DFT results

Crystal, Space group, Case, Functional, Volume [Å³ per atom]
Ba3CaHf2Se8, P-3m1, -, r2SCAN, 34
CaCu2TiS4, I222, pressure: 3 GPa, r2SCAN, 19
In2Ga2SSe5, P-3m1, -, rev-vdW-DF2, 24
ZrV2C, Cmcm, +1.2% biaxial strain in the (010) plane, PET-OMat-S (machine-learned potential), 13